Computed values

| crystal | space group | case | method | remark | result |
|---|---|---|---|---|---|
| reaction Ti(N(CH3)2)2Cl2* → Ti(N(CH3)2)2Cl* + Cl* on Si/Ti-terminated Ti5Si3(0001) | - | - | harmonic transition-state theory on r2SCAN+rVV10//rev-vdW-DF2 | the same calculation in rev-vdW-DF2 missed its lab check on barriers; run without spin, with rev-vdW-DF2's change with spin added; the program warned about an electronic state; the barrier may be far too high, as the path may not begin at the reactant's lowest pose; it probably has a faster way to split | 200 °C forward rate constant, log10(k/s⁻¹) 6.9; 300 °C forward rate constant, log10(k/s⁻¹) 7.9; 400 °C forward rate constant, log10(k/s⁻¹) 8.5; base-10 logarithm of the per-site reverse rate constant in s⁻¹ at 300 °C and unit coverages -4.5; log₁₀ of the surface reaction probability per collision from the gas phase at 300 °C 0.0 |
| θ-Al2O3 | C2/m | O-site F neighboring O-site N (F_O–N_O), charge +1, spin 1/2, on the O site with 3 Al at a mean 1.83 Å and the O site with 3 Al at a mean 1.79 Å, about C1 symmetry, nucleus: F with 2 Al at 1.80 to 2.09 Å, part of the defect, 2.79 Å from the atom with the most spin | r2SCAN on HSE06 geometries | - | Voronoi spin population of the atom 0.003 electrons |
| formation of solid Hf3N4 via 3 HfI4(g) + 4 (CH3)2NNH2(g) → Hf3N4(s) + 4 CH3NCH2(g) + 12 HI(g) | - | - | r2SCAN+rVV10//rev-vdW-DF2 | this method missed its lab check, putting depositions too far uphill | ZPE-uncorrected reaction energy (electronic energies only) 5.70 eV; reaction free energy ΔG(T = 200 °C, pi = 1 bar for each gas) -1.90 eV; reaction free energy ΔG(T = 300 °C, pi = 1 bar for each gas) -3.08 eV; reaction free energy ΔG(T = 400 °C, pi = 1 bar for each gas) -4.27 eV |
| aqueous cleavage of the Ti-N bond of Ti(OOH)(OH)2-NHTi(OH)3 (a cluster model of titanium nitride in peroxide) by HO2⁻ (keeping its O-O bond) | - | 3 further explicit waters, etchant at 1 mol/L, a path on which the metal first binds the new group | LC-ωPBE-D3(BJ)/SMD//B3LYP-D4 | this method missed its lab check; includes the metal's uptake of water; the metal may hold too few waters; forms with a further bridge, which can be much lower, were left out | Gibbs free energy of association of the separated reactants into the reactant complex at 25 °C -47.0 kJ/mol; ΔG of the first intermediate (bond unbroken, new non-aqua ligand on the metal) vs. separated reactants at 25 °C -38.7 kJ/mol; relative free energy of the second transition structure (H transfer) at 25 °C, with the sum of the isolated reactants set to zero -33.4 kJ/mol; Gibbs free energy of the second intermediate (bond intact, new non-water ligand on the metal) relative to the separated reactants at 25 °C -67.8 kJ/mol; Gibbs free energy of the third intermediate (bond intact, new non-water ligand on the metal) relative to the separated reactants at 25 °C -55.4 kJ/mol; ΔG(separated reactants → H-transfer TS3) at 25 °C -55.9 kJ/mol |
| a-Ga2O3 | - | O atom (bonded to 3 Ga at 1.90 to 2.12 Å), defect-free, quenched sample 7 | HSE06 on r2SCAN geometries | such values missed their lab check; a learned potential made the glass | ¹⁷O quadrupolar coupling constant C_Q 5.41 MHz |
| reaction HfBr4(g) + 1/2 Si2Cl6(g) + 7/2 H2(g) → HfSi(s) + 4 HBr(g) + 3 HCl(g) | - | - | optB88-vdW//rev-vdW-DF2 | this method missed its lab check, putting depositions too far uphill | ZPE-uncorrected reaction energy (electronic energies only) 6.62 eV; reaction free energy ΔG(T = 200 °C, pi = 1 bar for each gas) 5.18 eV; reaction free energy ΔG(T = 300 °C, pi = 1 bar for each gas) 4.89 eV; reaction free energy ΔG(T = 400 °C, pi = 1 bar for each gas) 4.61 eV |
| a single Pd adatom at an A step (with a square microfacet) of Ru(0001) | - | - | transition-state theory on r2SCAN+rVV10 with PBEsol's prefactor | this method missed its lab check on barriers; the slab's magnetism may be an artefact | jump rate per path parallel to the step at its foot, 25 °C 1100 s⁻¹; jump rate per path parallel to the step at its foot, 100 °C 91000 s⁻¹; jump rate per path parallel to the step at its foot, 250 °C 1.4e+07 s⁻¹; jump rate per path parallel to the step at its foot, 400 °C 2.4e+08 s⁻¹ |
| Mo | Im-3m | C-H pair (interstitial C and interstitial H), 108-site supercell, 2.43 Å apart, sharing 2 host neighbours, C beside 6 Mo, H beside 4 Mo | DFT-r2SCAN | - | excess relaxation volume of the pair over the two separated defects combined -0.2 Å³; maximum host-atom displacement 0.38 Å; q_Bader(C) -1.47 e; d_min(C-Mo) 1.95 Å; q_Bader(H) -0.50 e; d_min(H-Mo) 1.84 Å |
| an Al vacancy near the interface of pseudomorphic Al0.5Ga0.5N on GaN(0001) | - | 4.1 Å into the Al0.5Ga0.5N from interface 1, the Ga face, (0001), of GaN against Al0.5Ga0.5N, at a site bonded to 4 N | DFT-HSE06 | one site in one model; the defect moves or rebonds away from this site | spin-only total magnetic moment of the supercell, charge state +2 1 μ_B; minimum nitrogen–nitrogen separation across the vacancy in the +2 charge state 1.42 Å; largest Hirshfeld-projected spin on any one atom, an N atom, charge state +2 0.58 μ_B |
| gas-phase reaction MoCp2 + Si(OH)(OSiH3)3 → MoH(OSi(OSiH3)3)Cp2 | - | second reactant: a molecular model of a lone silanol; surface modeled: silica | ωB97M-V//ωB97X-D3(BJ) | not checked against measurements | enthalpy of the singlet transition state relative to the separated reactants at 298 K 22.0 kJ/mol |
| SiHCl3 adsorption on clean Ia-3 In2O3(111) | - | coverage 0.56 per nm², reacted: split into SiHCl2 (on O) and Cl (on In), 1 Si-Cl bond opened | rev-vdW-DF2//r2SCAN+rVV10 | not checked against measurements; other products may be lower | adsorption energy of the reacted state relative to the gas-phase molecule (negative if exothermic) -2.74 eV |
| (101)-oriented alpha-cristobalite SiO2 with a silanol number of 4.9 OH/nm2 (all single silanols) | - | reaction O-TaCl2(OH)2* + H2O → O-TaCl(OH)3* + HCl (co-reactant's ligand exchange; following O-H* + TaCl5 → O-TaCl4* + HCl and then O-TaCl4* + H2O → O-TaCl3(OH)* + HCl and then O-TaCl3(OH)* + H2O → O-TaCl2(OH)2* + HCl; the grafted Ta is bonded to one O and one OH of the surface), 1.63 nm² cell | r2SCAN+rVV10 | the saddle may be that of another motion | TS bond length of the new H-Cl bond 1.37 Å; TS bond length of the new Ta-O bond 1.97 Å; TS bond length of the scissile O-H bond 1.52 Å; TS bond length of the scissile Ta-Cl bond 4.25 Å |
| clean ZnO(10-10) surface (wurtzite, B4) | - | reaction ZrCp(NMe2)3 → Zr(C5H5)(NMe2)2* + NMe2* (dissociative adsorption), 1.34 nm² cell | r2SCAN+rVV10 | - | d_Zr-O (new bond, final state) 2.17 Å; d_N-Zn (new bond, final state) 1.92 Å |
| CH3CHCH2 on Al-terminated D0₂₃-ZrAl3(110) | - | - | detailed balance with unit sticking on rev-vdW-DF2 | this method missed its lab check on binding energies | log10(kd/s⁻¹) for desorption at 200 °C 7.8; log10(kd/s⁻¹) for desorption at 300 °C 9.4; log10(kd/s⁻¹) for desorption at 400 °C 10.6 |
| amorphous In-Zn oxide (In:Zn = 5:1) | - | In atom (with a share of the trapped electrons; neighbours O at 2.05, 2.19 and 2.34 Å; nearest metal In at 2.97 Å; 2.4 Å from the defect) at interstitial H (charge -1; as a hydroxyl; nearest metals Zn at 2.2 Å, In at 2.4 Å, In at 2.5 Å, In at 2.7 Å and In at 3.1 Å) | LAK on r2SCAN geometries | such values missed their lab check, which had only other elements; a learned potential made the glass; the structure isn't a minimum in HSE06; it may ionize in a larger cell; metals trap two of the electrons, and in HSE06 such forms are almost never as stable as charge +1; includes a lasting rearrangement of the glass | ¹¹⁵In NQCC (C_Q) -414 MHz; quadrupole asymmetry parameter η 0.48 |
| InAlP2 (P-4m2) with Si on 3.12% of the P sites (6.8×10²⁰ cm⁻³) | - | ordered alloy, periodic array of neutral dopants, at the undoped r2SCAN lattice, no spin-orbit coupling | HSE06 on r2SCAN geometries | not checked against measurements | EC(doped) − EC(undoped) with the host cores aligned 0.014 eV; retained spectral weight at the conduction band minimum (CBM) 99 %; Si contribution to the conduction band minimum 0.7 %; CBM exchange splitting ΔEex (minority − majority) 0.013 eV |
| *SiCl2I → *SiCl2 + *I on Mo5Si3(110) (Si-terminated) | - | - | RPBE//rev-vdW-DF2 | not checked against measurements | reaction energy E_rxn, non-interacting separate adsorbates -1.58 eV |
| substitutional carbon defect (C_O) near the interface of bixbyite In2O3(001) capped with amorphous Al2O3 | - | 2.5 Å into the bixbyite In2O3 from interface 1 | DFT-r2SCAN | one site in one model; shallow levels aren't counted; the defect moves or rebonds away from this site; includes a wider rearrangement of the stack | thermodynamically stable charge state q at EF = Ev of bixbyite In2O3 6 e; charge state of lowest formation energy with EF at the CBM of In2O3 in the bixbyite structure 2 e |
| gas-phase reaction Si(CH3)3(OCH3) + SiCl(OSiH3)3 → SiCl(CH3)3 + Si(OCH3)(OSiH3)3 | - | second reactant: a molecular model of a chloride; surface modeled: silica | ωB97X-D3(BJ) | - | change in entropy from reactants to products at 298 K and 1 bar -5.0 J/(mol K); ΔZPE of reaction 1.4 kJ/mol |
| an O vacancy holding one H in amorphous In-Ga-Zn oxide (In:Ga:Zn = 10:1:1) | - | mean over sites | r2SCAN + transition-state theory | a learned potential made the glass; not checked against measurements; in r2SCAN it would probably ionise first at some sites | log10(rate/s⁻¹) at T = 400 °C, metal-bound H hopping to another metal by the lowest-barrier path, charge +1 1.4 |
| amorphous oxide with a metal composition of In:Ga:Zn = 3:1:1 | - | In atom (bonded to 5 O at 2.08 to 2.28 Å), defect-free, quenched sample 8 | DFT-r2SCAN | such values missed their lab check, which had only other elements; a learned potential made the glass | ¹¹⁵In NQCC (C_Q) 196 MHz; quadrupole asymmetry parameter η 0.34 |
| monoclinic HfO2 | P21/c | Si on Hf's site next to a vacancy of O, on the O site with 3 Hf neighbours at a mean 2.08 Å, net spin 0 μB at charge 0 and 1 μB at charge -1 | DFT-HSE06 | - | configuration coordinate displacement ΔQ for the 0/-1 transition 5.43 amu^½ Å; largest single-atom relaxation between charge states 0 and -1 0.63 Å |
| amorphous gallium-zinc oxide (5:1 Ga:Zn) | - | Ga atom (neighbours O at 1.83, 1.84, 1.84 and 1.87 Å; nearest metal Ga at 2.86 Å; 2.46 Å from the defect) at an O vacancy (charge +2; the missing O was bonded to 3 Ga; nearest metals Ga at 2.2 Å, Ga at 2.4 Å, Ga at 2.5 Å, Ga at 2.5 Å and Ga at 2.8 Å) | HSE06 ΔSCF on r2SCAN geometries | not checked against measurements; a learned potential made the glass; includes a lasting rearrangement of the glass; without the cell's charged background, about 0.2 eV higher per unit of positive charge | Ga 2p BE shift vs. mean Ga BE of the defect-free film 0.65 eV |
| cubic ZnS | - | S-site N (N_S), net spin 1 μB at charge 0 and 0 μB at charge -1 | DFT-r2SCAN | one charge would lose its carrier to a band; this method missed its lab check | (0/-) charge transition level above the VBM -0.16 eV; (0/-) charge transition level below the CBM 2.87 eV |